Simulation summary

- amorphous In-Ga-Zn-O (In:Ga:Zn = 5:1:3), O atom (bonded to 2 In and 1 Ga; 3.39 Å from the defect) at an O vacancy holding two H (charge +2; as one H on metal and a hydroxyl; the missing O was bonded to 3 In and 1 Zn; nearest metals In at 2.0 Å, In at 2.5 Å, In at 2.6 Å, Zn at 2.6 Å and In at 3.6 Å): r2SCAN (remark: such values missed their lab check; a learned potential made the glass) ¹⁷O QCC (C_Q) 4.74 MHz, asymmetry parameter η of the electric field gradient tensor 0.79
- amorphous In-Ga-Zn-O (In:Ga:Zn = 1:2:1), O atom (bonded to 1 In, 2 Ga and 1 Zn; 3.30 Å from the defect) at interstitial H (charge -1; as a hydroxyl; nearest metals Ga at 2.5 Å, Ga at 2.6 Å, Ga at 2.9 Å, Ga at 3.0 Å and Zn at 3.2 Å): r2SCAN (remark: such values missed their lab check; a learned potential made the glass; metals trap two of the electrons, and in HSE06 such forms are almost never as stable as charge +1) ¹⁷O QCC (C_Q) 3.04 MHz, asymmetry parameter η of the electric field gradient tensor 0.85
- amorphous In-Ga-Zn-O (In:Ga:Zn = 3:1:2), O atom (bonded to 3 In and 1 Zn at 1.97 to 2.23 Å), defect-free, melt-quenched sample 4: HSE06 on r2SCAN geometries (remark: such values missed their lab check; a learned potential made the glass) ¹⁷O QCC (C_Q) 1.43 MHz
- amorphous InGaZnO4 quenched at 270 K/ps, O atom (bonded to 2 Ga and 1 Zn; 3.35 Å from the defect) at interstitial H (charge -1; as a hydroxyl; nearest metals Zn at 2.4 Å, Zn at 2.4 Å, In at 2.5 Å, Ga at 2.6 Å and In at 2.6 Å): r2SCAN (remark: such values missed their lab check; a learned potential made the glass; metals trap two of the electrons, and in HSE06 such forms are almost never as stable as charge +1) ¹⁷O QCC (C_Q) 5.86 MHz, asymmetry parameter η of the electric field gradient tensor 0.30
- amorphous In-Ga-Zn oxide (In:Ga:Zn = 10:1:1), O atom (bonded to 3 In; 2.97 Å from the defect) at an O vacancy holding one H (charge +1; as H on metal; the missing O was bonded to 4 In; nearest metals In at 2.2 Å, In at 2.2 Å, In at 2.5 Å, In at 3.1 Å and Zn at 3.4 Å): r2SCAN (remark: such values missed their lab check; a learned potential made the glass) ¹⁷O QCC (C_Q) 4.81 MHz, asymmetry parameter η of the electric field gradient tensor 0.39
- amorphous-phase In2O3, O atom (neighbours In at 2.03 Å (which has 4 O), In at 2.09 Å (5 O), In at 2.17 Å (5 O); 3.52 Å from the defect) at interstitial H (charge -1; as H on metal; nearest metals In at 1.8 Å, In at 2.0 Å, In at 3.1 Å, In at 3.4 Å and In at 3.4 Å): LAK on r2SCAN geometries (remark: such values missed their lab check; a learned potential made the glass; usually not the lowest form at this charge; includes a lasting rearrangement of the glass) ¹⁷O QCC (C_Q) 4.36 MHz, asymmetry parameter η of the electric field gradient tensor 0.22
- amorphous In-Ga-Zn-O (In:Ga:Zn = 2:1:3), O atom (bonded to 3 In and 1 Zn at 2.09 to 2.39 Å), defect-free, melt-quenched sample 2: HSE06 on r2SCAN geometries (remark: such values missed their lab check; a learned potential made the glass) ¹⁷O QCC (C_Q) -3.70 MHz
- amorphous oxide of Ga and Zn in the atomic ratio 1:5, O atom (bonded to 1 Ga and 2 Zn; 3.03 Å from the defect) at an O vacancy (charge 0; the missing O was bonded to 4 Zn; nearest metals Zn at 1.6 Å, Zn at 1.7 Å, Zn at 1.7 Å, Zn at 1.9 Å and Zn at 3.7 Å): HSE06 on r2SCAN geometries (remark: such values missed their lab check; a learned potential made the glass) ¹⁷O QCC (C_Q) 3.59 MHz
- amorphous In-Ga-Zn oxide (In:Ga:Zn = 4:2:3), O atom (bonded to 2 In and 2 Ga; to 2 In and 1 Ga without the defect; 3.24 Å from the defect) at an O vacancy holding one H (charge -1; as H on metal; the missing O was bonded to 2 In and 1 Ga; nearest metals In at 1.9 Å, In at 2.1 Å, Ga at 2.9 Å, In at 3.1 Å and Ga at 3.2 Å): r2SCAN (remark: such values missed their lab check; a learned potential made the glass; it may ionize in a larger cell; metals trap two of the electrons, and in HSE06 such forms are almost never as stable as charge +1; includes a lasting rearrangement of the glass) ¹⁷O QCC (C_Q) 1.97 MHz, asymmetry parameter η of the electric field gradient tensor 0.86
- amorphous In-Ga-Zn-O (In:Ga:Zn = 1:1:4), O atom (bonded to 1 Ga and 2 Zn; 2.86 Å from the defect) at interstitial H (charge -1; as H on metal; nearest metals Zn at 1.6 Å, Zn at 1.9 Å, Zn at 2.6 Å, Zn at 2.8 Å and Zn at 2.9 Å): LAK on r2SCAN geometries (remark: such values missed their lab check; a learned potential made the glass; usually not the lowest form at this charge; includes a lasting rearrangement of the glass) ¹⁷O QCC (C_Q) -4.29 MHz
- amorphous oxide of In and Zn in the atomic ratio 1:1, O atom (bonded to 2 In and 2 Zn; 2.87 Å from the defect) at interstitial H (charge +1; as a hydroxyl; nearest metals Zn at 2.2 Å, Zn at 2.4 Å, Zn at 2.5 Å, In at 2.6 Å and In at 2.7 Å): HSE06 on r2SCAN geometries (remark: such values missed their lab check; a learned potential made the glass; includes a lasting rearrangement of the glass) ¹⁷O QCC (C_Q) 1.64 MHz
- amorphous In-Ga-Zn oxide (In:Ga:Zn = 1:3:2), O atom (bonded to 1 In, 1 Ga and 1 Zn; 3.82 Å from the defect) at interstitial H (charge +1; as a hydroxyl; nearest metals Ga at 2.4 Å, Zn at 2.5 Å, Zn at 2.8 Å, Zn at 2.9 Å and Zn at 2.9 Å): r2SCAN (remark: such values missed their lab check; a learned potential made the glass) ¹⁷O QCC (C_Q) 5.38 MHz, asymmetry parameter η of the electric field gradient tensor 0.24
- amorphous oxide of Ga and Zn in the atomic ratio 2:1, O atom (bonded to 1 Ga and 2 Zn; 3.39 Å from the defect) at an O vacancy holding two H (charge 0; as two H on metals; the missing O was bonded to 3 Ga; nearest metals Ga at 1.6 Å, Ga at 2.2 Å, Ga at 3.1 Å, Zn at 3.2 Å and Ga at 3.3 Å): HSE06 on r2SCAN geometries (remark: such values missed their lab check; a learned potential made the glass) ¹⁷O QCC (C_Q) 2.98 MHz
- amorphous In-Ga-Zn-O (In:Ga:Zn = 4:1:1), O atom (of a hydroxyl; neighbours In at 2.12 Å (which has 5 O), In at 2.21 Å (6 O), Zn at 2.36 Å (5 O); H at 0.984 Å; 0.98 Å from the defect) at interstitial H (charge +1; as a hydroxyl; nearest metals Ga at 2.5 Å, In at 2.5 Å, In at 2.5 Å, Zn at 2.7 Å and In at 3.3 Å): LAK on r2SCAN geometries (remark: such values missed their lab check; a learned potential made the glass) ¹⁷O QCC (C_Q) -5.03 MHz, asymmetry parameter η of the electric field gradient tensor 0.53
- amorphous In-Ga-Zn oxide (In:Ga:Zn = 1:4:1), O atom (bonded to 2 Ga and 1 Zn at 1.84 to 1.95 Å), defect-free, quenched sample 1: r2SCAN (remark: such values missed their lab check; a learned potential made the glass) ¹⁷O QCC (C_Q) 4.43 MHz, asymmetry parameter η of the electric field gradient tensor 0.45
- amorphous In-Ga-Zn oxide (In:Ga:Zn = 1:3:6), O atom (bonded to 1 In, 1 Ga and 2 Zn; 3.81 Å from the defect) at interstitial H (charge -1; as a hydroxyl; nearest metals Zn at 2.5 Å, Ga at 2.5 Å, In at 2.6 Å, Zn at 2.6 Å and Zn at 2.9 Å): LAK on r2SCAN geometries (remark: such values missed their lab check; a learned potential made the glass; metals trap two of the electrons, and in HSE06 such forms are almost never as stable as charge +1; includes a lasting rearrangement of the glass) ¹⁷O QCC (C_Q) 3.07 MHz
- amorphous oxide of In and Ga in the atomic ratio 1:1, O atom (bonded to 1 In and 2 Ga; 2.07 Å from the defect) at interstitial H (charge -1; as a hydroxyl; nearest metals In at 2.6 Å, In at 2.7 Å, Ga at 2.8 Å, In at 2.8 Å and In at 3.0 Å): LAK on r2SCAN geometries (remark: such values missed their lab check; a learned potential made the glass; the structure isn't a minimum in HSE06; metals trap two of the electrons, and in HSE06 such forms are almost never as stable as charge +1; includes a lasting rearrangement of the glass) ¹⁷O QCC (C_Q) 4.63 MHz
- amorphous oxide of Ga and Zn in the atomic ratio 1:2, O atom (bonded to 2 Ga and 1 Zn; 2.84 Å from the defect) at interstitial H (charge -1; as a hydroxyl; nearest metals Ga at 2.3 Å, Ga at 2.5 Å, Ga at 2.6 Å, Zn at 3.1 Å and Zn at 3.1 Å): LAK on r2SCAN geometries (remark: such values missed their lab check; a learned potential made the glass; metals trap two of the electrons, and in HSE06 such forms are almost never as stable as charge +1; the sign means little, as η is near 1) ¹⁷O QCC (C_Q) 3.91 MHz
- amorphous oxide of In and Zn in the atomic ratio 1:3, O atom (bonded to 1 In and 3 Zn; 2.80 Å from the defect) at interstitial H (charge +1; as a hydroxyl; nearest metals Zn at 2.5 Å, Zn at 2.5 Å, Zn at 2.6 Å, Zn at 2.6 Å and Zn at 2.6 Å): LAK on r2SCAN geometries (remark: such values missed their lab check; a learned potential made the glass; includes a lasting rearrangement of the glass; the sign means little, as η is near 1) ¹⁷O QCC (C_Q) 1.80 MHz
- amorphous oxide of In and Ga in the atomic ratio 1:2, O atom (bonded to 1 In and 2 Ga; 2.65 Å from the defect) at an O vacancy holding two H (charge 0; as two H on metals; the missing O was bonded to 1 In and 2 Ga; nearest metals Ga at 1.9 Å, In at 2.4 Å, In at 3.1 Å, Ga at 3.3 Å and Ga at 3.4 Å): LAK on r2SCAN geometries (remark: such values missed their lab check; a learned potential made the glass; includes a lasting rearrangement of the glass) ¹⁷O QCC (C_Q) 4.72 MHz
- amorphous In-Ga-Zn oxide (In:Ga:Zn = 5:1:6), O atom (neighbours Zn at 1.91 Å (which has 3 O), Zn at 1.97 Å (4 O), Zn at 2.03 Å (4 O), Zn at 2.07 Å (4 O); 2.57 Å from the defect) at an O vacancy holding one H (charge -1; as H on metal; the missing O was bonded to 1 In, 1 Ga and 2 Zn; nearest metals Zn at 2.0 Å, In at 2.1 Å, Zn at 2.3 Å, Ga at 2.4 Å and Zn at 2.9 Å): r2SCAN (remark: such values missed their lab check; a learned potential made the glass; it may ionize in a larger cell; metals trap two of the electrons, and in HSE06 such forms are almost never as stable as charge +1; the sign means little, as η is near 1) ¹⁷O QCC (C_Q) 1.55 MHz, asymmetry parameter η of the electric field gradient tensor 0.99
- amorphous In-Ga-Zn-O (In:Ga:Zn = 1:1:2), O atom (bonded to 2 In and 2 Zn; 2.59 Å from the defect) at an O vacancy holding two H (charge 0; as two H on metals; the missing O was bonded to 3 In and 1 Zn; nearest metals In at 2.1 Å, Zn at 2.3 Å, In at 2.5 Å, In at 2.6 Å and Zn at 3.4 Å): HSE06 on r2SCAN geometries (remark: such values missed their lab check; a learned potential made the glass; includes a lasting rearrangement of the glass) ¹⁷O QCC (C_Q) 1.56 MHz
- amorphous In-Ga-Zn-O (In:Ga:Zn = 3:2:1), O atom (bonded to 2 In and 2 Ga; 2.61 Å from the defect) at interstitial H (charge -1; as a hydroxyl; nearest metals Zn at 2.3 Å, Ga at 2.5 Å, In at 2.7 Å, In at 2.7 Å and In at 2.7 Å): r2SCAN (remark: such values missed their lab check; a learned potential made the glass; it may ionize in a larger cell; metals trap two of the electrons, and in HSE06 such forms are almost never as stable as charge +1; includes a lasting rearrangement of the glass) ¹⁷O QCC (C_Q) 3.67 MHz, asymmetry parameter η of the electric field gradient tensor 0.46
- amorphous In-Ga oxide (In:Ga = 3:1), O atom (bonded to 4 In and 1 Ga at 2.15 to 2.51 Å), defect-free, quenched sample 4: r2SCAN (remark: such values missed their lab check; a learned potential made the glass) ¹⁷O QCC (C_Q) 2.13 MHz, asymmetry parameter η of the electric field gradient tensor 0.26